DFT results

Within r²SCAN, BaMgSe₂O₈ (space group R3̄) is found to have a bulk modulus B of 52 GPa.